DFT results

Q: What does r²SCAN+rVV10 give for a free-standing (011) slab of polar orthorhombic (Pca21) ZrO2 with 8 cation layers (polar axis ∥ c, biaxial strain ε = +1.5%, 1 × (OH⁻ on the +P face, H⁺ on the −P face) added per 39 Å² surface cell) (remark: not checked against measurements)?
A: The in-plane stress along the cell's 5.35 Å edge (of the equally strained bulk crystal, positive if tensile) is 5.43 GPa, the in-plane stress perpendicular to the cell's 5.35 Å edge (of the equally strained bulk crystal, positive if tensile) is 4.62 GPa, the in-plane shear stress magnitude along the cell's 5.35 Å edge (of the equally strained bulk crystal) is 0.01 GPa, the surface stress along the cell's 5.35 Å edge (positive if tensile) is -0.22 N/m, the surface stress perpendicular to the cell's 5.35 Å edge (positive if tensile) is 3.45 N/m and the magnitude of the shear surface stress along the cell's 5.35 Å edge is 0.02 N/m.